Crystal, Symmetry, System, Functional, Result
Al, Fm3̄m, "interstitial B paired with interstitial O, 108-site supercell, B–O distance 5.19 Å, no shared host neighbors, B coordinated by 6 Al and O by 4 Al", DFT (r2SCAN), relaxation volume change ΔV_rel on pairing -0.1 Å^3; maximum displacement d_max of the host atoms 0.15 Å; Bader charge on B -3.64 e; shortest B-Al interatomic distance 2.11 Å; Bader charge on O -1.86 e; shortest O-Al interatomic distance 1.87 Å
Cu, Fm3̄m, "Zn_Cu-C_i pair, 108-site supercell, pair separation 2.03 Å, 4 common host neighbors, C coordinated by 5 Cu", DFT (r2SCAN), relaxation volume change ΔV_rel on pairing 0.4 Å^3; maximum displacement d_max of the host atoms 0.17 Å; Bader charge on Zn 0.41 e; shortest Zn-Cu interatomic distance 2.46 Å; offset Δr(Zn) from the lattice site 0.18 Å; Bader charge on C -1.01 e
Al₂Cu, I4/mcm, "Ti_Al-F_i pair, θ phase structure, 96-site supercell, 3.93 Å apart, sharing 1 host neighbour, F beside 2 Al", DFT (r2SCAN), relaxation volume change ΔV_rel on pairing -0.2 Å^3; maximum displacement d_max of the host atoms 0.45 Å; shortest Ti-Cu interatomic distance 2.67 Å; offset Δr(Ti) from the lattice site 0.17 Å; shortest F-Al interatomic distance 1.77 Å